{"compound": "theta-aluminum(III) oxide", "system": "N atom occupying an O lattice site next to a Hf atom occupying an Al lattice site, charge -1, spin 1/2, on the Al site with 6 O at a mean 1.93 Å and the O site with 4 Al at a mean 1.93 Å, about Cs symmetry, nucleus: Hf with 1 N at 2.02 Å and 5 O at 2.04 to 2.29 Å, part of the defect and with the most spin", "method": "PBEsol on HSE06 geometries", "remark": "hardly checked against measurements for such a metal; the orbital term is left out, and may be large; the isotropic part lacks core polarization", "isotropic hyperfine coupling constant of ¹⁷⁷Hf [MHz]": 206, "¹⁷⁷Hf anisotropic hyperfine parameter b (A∥ = a + 2b) [MHz]": 9.86}
{"compound": "Al3 Ni2", "space_group": "P3̄m1, trigonal", "system": "vanadium diffusion by exchange with a vacancy, Al-site substitutional–vacancy pair, vacancy also on the Al site", "method": "RPBE on r2SCAN geometries", "remark": "not checked against measurements", "solute–vacancy binding energy (positive = attractive) [eV]": 0.07}
{"compound": "product complex of the gas-phase ligand exchange WH2Cp2 + TiCl4 → WHCp2Cl + TiHCl3", "system": "singlet state", "method": "ωB97M-V//ωB97X-D3(BJ)", "remark": "not checked against measurements", "298 K enthalpy referenced to the isolated reactants [kJ mol⁻¹]": 15.4}
{"compound": "tantalum heminitride", "space_group": "P3̄1m, trigonal", "system": "S diffusing interstitially, equilibrium site S in place of an ejected N, saddle of highest energy on the (001) in-plane path, S with 6 nearest Ta and 2 nearest N, host Ta moved off lattice sites", "method": "r2SCAN", "closest S-Ta contact [Å]": 2.21, "closest S-N contact [Å]": 2.75, "S–vacancy distance (vacancy on the nearest ideal Ta site) [Å]": 1.50, "S jump distance [Å]": 3.05}
{"compound": "FE Hf₀.₅Zr₀.₅O₂(111) (Pca2_1) between (111)-oriented iridium plates with no voltage across them", "system": "6 cation planes thick, ordered alloy, fcc Ir strained to fit the film, abrupt single-domain model, polarization counted from cubic fluorite, with 1/2 O added for each outermost cation at its top interface, polarized toward the top interface", "method": "LDA on r2SCAN+rVV10 geometries", "remark": "not checked against measurements; includes any change in the interface's reconstruction", "uncorrected ΔEox (stoichiometric → oxidised interface, vs. O₂ at 0 K) [eV per O added]": -2.46}
{"compound": "clean Au(111)", "system": "ordered monolayer of the carboxylic acid C7H6O2 (R-COOH → RCOO* + ½ H2, R = phenyl), 3.92 molecules/nm², 2 per cell", "method": "rev-vdW-DF2", "remark": "this kind of calculation missed its lab check; without the herringbone reconstruction", "d_SAM (top uncoated-surface atom to top adsorbate atom, excl. H) [Å]": 6.9}
{"compound": "elementary step Si₂H₆* → SiH₃SiH₂* + H* on CoSi₂(111) (Si termination) with N,N'-diisopropylacetamidinate pre-adsorbed at 1.3 per nm²", "system": "1.49 nm² cell, iPr-amd: N,N'-diisopropylacetamidinate", "method": "rev-vdW-DF2", "TS Si···H distance (bond cleavage) [Å]": 1.55, "ν‡ (magnitude of the imaginary frequency, fixed slab) [1/cm]": 142, "total net Bader charge of the adsorbed species in the TS geometry [e]": -0.08, "ΔE_ZPE‡ for the forward reaction [eV]": -0.05}
{"compound": "amorphous Na2Si2O5", "system": "one H2O molecule", "method": "PBE0-D3(BJ) on r2SCAN+rVV10 geometries", "remark": "not checked against measurements; a learned potential made the glass; for the intact gas, which may also react with the glass", "solution energy E_sol at the lowest-energy site (gas-phase reference, negative = bound, median over 5 simulation cells) [eV]": -1.25}
{"compound": "amorphous HfO₂ surface at a coverage of 6.7 F atoms per nm²", "system": "C atom (bonded to O and Mo; one of 6 alike) of intact adsorbed Mo(CO)6, 0.84 nm⁻² coverage", "method": "PBEsol ΔSCF on r2SCAN+rVV10 geometries", "remark": "not checked against measurements; one small patch, and a learned potential made the glass; the surface is metastable, as it has a lower form", "core-level C 1s binding-energy shift relative to C bonded to O and Mo in gaseous hexacarbonylmolybdenum [eV]": -0.08}
{"compound": "reaction TiBr₄(g) + 2 SiH₃Cl(g) → TiSi₂(s) + 4 HBr(g) + 2 HCl(g)", "method": "RPBE//rev-vdW-DF2", "remark": "this method missed its lab check, putting depositions too far uphill", "E_elec(products) − E_elec(reactants) [eV]": 4.56, "ΔG at 200 °C with each gas at 1 bar [eV]": 2.75, "ΔG at 300 °C with each gas at 1 bar [eV]": 2.40, "ΔG at 400 °C with each gas at 1 bar [eV]": 2.05}
{"compound": "amorphous In-Ga-Zn oxide (In:Ga:Zn = 2:3:1)", "system": "O atom (of a hydroxyl; neighbours In at 2.18 Å (which has 6 O), In at 2.35 Å (6 O), In at 2.36 Å (6 O); H at 0.974 Å; 0.97 Å from the defect) at interstitial H (charge +1; as a hydroxyl; nearest metals In at 2.7 Å, In at 2.8 Å, In at 2.9 Å, In at 2.9 Å and In at 3.0 Å), 1 eV broadening, energy scale calibrated to ZnO's measured peak", "method": "LAK with a full core hole on r2SCAN geometries", "remark": "such values missed their lab check; a learned potential made the glass", "onset energy of the oxygen K-edge NEXAFS spectrum at the 0.25 Mb level [eV]": 533.55, "absorption-weighted mean photon energy ⟨E⟩ at the O K edge from 528 to 548 eV [eV]": 538.92, "1st peak energy in O K-XANES (of 4 peaks) [eV]": 536.4, "O K-edge XAS peak position (peak 2 of 4) [eV]": 538.9, "E_peak (O K-edge absorption, peak 3 of 4) [eV]": 542.0, "energy of the 4th of 4 peaks in the oxygen K-edge X-ray absorption spectrum [eV]": 543.9}
{"compound": "monoclinic zirconium(IV) oxide", "system": "Sc atom occupying a Zr lattice site next to a Sc atom occupying a Zr lattice site, charge -1, spin 1/2, about C1 symmetry, nucleus: Zr with 7 O at 2.05 to 2.24 Å, 2.24 Å from the atom with the most spin", "method": "HSE06", "remark": "this charge is never the stable one; the isotropic part is numerically unsure by about 3 MHz; the isotropic part lacks core polarization", "⁹¹Zr Fermi contact term A_iso [MHz]": 9.59}
{"compound": "gaseous BCl2(NiPr2)", "system": "name: dichloro(diisopropylamino)borane", "method": "ωB97X-D3(BJ)", "Hirshfeld charge on B [e]": 0.15, "Hirshfeld charge per Cl atom [e]": -0.10, "summed Hirshfeld atomic charges of the diisopropylamido ligand [e]": 0.04}
{"compound": "Ge•(Si₂Ge) dangling bond near the relaxed Si₀.₅Ge₀.₅(001)/SiO₂ boundary", "system": "0.9 Å into the Si0.5Ge0.5 from interface 1, total charge -1, reaction: Ge-H + H in a bond of the channel → bare Ge + H2", "method": "HSE06", "remark": "one path at one site in one model; the bonds that change differ from those named; this method missed its lab check", "forward reaction barrier [eV]": 0.45, "activation energy of the reverse reaction [eV]": 0.32, "energy change of the reaction (products minus reactants) [eV]": 0.13}
{"compound": "ferroelectric LiNbO3", "space_group": "R3c", "system": "Ir on Li's site, with the pure elements as reservoirs", "method": "HSE06", "remark": "a hybrid suits this metal reservoir poorly; not checked against measurements", "formation energy E_f of the defect with charge -2 for a Fermi level at the top of the valence band [eV]": 14.82, "formation energy E_f of the defect with charge -4 for a Fermi level at the top of the valence band [eV]": 24.26}
{"compound": "CH3CHNCH3 adsorbed on Al/Cu-terminated η2-CuAl(001) (axes b < c < a)", "method": "RPBE//rev-vdW-DF2", "remark": "the same calculation in rev-vdW-DF2 missed its lab check on binding energies", "harmonic Gibbs free energy of adsorption at 10 Pa and 200 °C [eV]": 0.63, "harmonic Gibbs free energy of adsorption at 10 Pa and 300 °C [eV]": 0.91, "harmonic Gibbs free energy of adsorption at 10 Pa and 400 °C [eV]": 1.20}
{"compound": "CdI2-type hafnium(IV) sulfide", "system": "Re atom occupying a Hf lattice site", "method": "r2SCAN+rVV10 with HSE06 band edges", "remark": "a charge may not be stable; such peaks were too low in GaN", "emission maximum assuming radiative hole capture by a center of charge -1 [eV]": 1.17}
{"compound": "InAl3As4", "space_group": "P-43m", "system": "interstitial F, an ordered alloy", "method": "r2SCAN", "Bader charge on F for defect charge state q = +1 [e]": -0.87, "Bader charge on F for defect charge state q = -1 [e]": -0.98}
{"compound": "amorphous InZnO_x (In/Zn = 1/3)", "system": "Zn atom (bonded to 4 O at 1.91 to 2.03 Å), defect-free, melt-quenched sample 7", "method": "LAK on r2SCAN geometries", "remark": "such values missed their lab check; a learned potential made the glass", "⁶⁷Zn quadrupolar coupling constant C_Q [MHz]": -16.1}
{"compound": "hafnium(IV) silicate", "space_group": "I4₁/amd, tetragonal", "system": "Si-on-Hf antisite defect next to a La atom occupying a Hf lattice site, most stable configuration of each charge state", "method": "HSE06", "remark": "the pair may not be bound; not checked against measurements", "(2−/3−) charge transition level above the VBM [eV]": 5.83, "pressure coefficient of the (-2/-3) transition level relative to the valence band maximum [meV/GPa]": 51, "pressure coefficient of the (-2/-3) transition level relative to the conduction band, as depth below the CBM [meV/GPa]": -27}
{"compound": "Zn6/Ir(111)", "system": "lowest-lying isomer found, unreacted with the support", "method": "RPBE", "remark": "the same calculation in r2SCAN+rVV10 missed its lab check; a larger cell may hold a lower, longer shape", "ΔE of fission into supported clusters of size 4 and 2 [eV]": 0.44}
{"compound": "α-quartz silicon(IV) oxide", "system": "O vacancy next to a C atom occupying an O lattice site, total spin moment of 0 μB in the +2 charge state and 1 μB in the +1 charge state", "method": "HSE06", "remark": "an unsure charge correction; such barriers missed their lab check, and real ones can be far lower", "hole capture barrier Eb (classical, CCD, initial charge state q = +1) [eV]": 0.00, "hole capture barrier from Marcus theory (initial charge state +1) [eV]": 0.00}
{"compound": "gaseous PdF(acac)", "system": "name: (acetylacetonato)fluoropalladium", "method": "ωB97M-V//ωB97X-D3(BJ)", "remark": "not checked against measurements", "vertical ionization energy [eV]": 9.08, "adiabatic ionization energy (AIE) [eV]": 8.70, "E(neutral) − E(anion) with both at the neutral equilibrium geometry [eV]": 1.56, "adiabatic electron affinity [eV]": 2.31, "negative-ion vertical detachment energy [eV]": 3.09}
{"compound": "dimerized (100) surface of Si₀.₅Ge₀.₅ with (2×1) periodicity and one hydrogen atom adsorbed on each dimer atom", "system": "W atom (in F5W; bonded to 5 F, and to Si of the surface) of the adsorbed product of the step Si-H* + WF6 → Si-WF5* + HF, 0.82 nm⁻² coverage", "method": "r2SCAN ΔSCF on r2SCAN+rVV10 geometries", "remark": "not checked against measurements; one random arrangement of the alloy; the product may have lower forms; less sure for a transition metal in a compound", "W 4f7/2 binding-energy shift excluding final-state relaxation, relative to W coordinated to 6 F in gaseous WF₆ [eV]": -2.07}